DFT results

rev-vdW-DF2 predicts that Hf7Nb12Mo2W7C21 (P1) (close dopant pair) has a density of electronic states g(E) within roughly 0.4 eV on either side of the Fermi level of 0.318 states/eV per atom.